Simulation summary

When K₂Sm₂IrO₇ [No. 167] is calculated with r2SCAN, the electron effective mass is 4.80 electron masses.
When Rb₂Mo₉S₁₁ [No. 167] is calculated with r2SCAN, the mean Bader basin volume (Rb) is 27.0 Å³, the mean Bader basin volume (Mo) is 13.7 Å³ and the mean Bader basin volume (S) is 26.0 Å³.
When CsCdUI6 [P312] is calculated with r²SCAN+U, the nearest neighbours (Cd–I) is 3.02 Å, the nearest neighbours (U–I) is 3.16 Å and the nearest neighbours (Cs–I) is 3.88 Å.
We ran r2SCAN on BaAg₃ [No. 166] and found that its resistivity times mean free path along worst axis is 32.7 ×10⁻¹⁶ Ω m².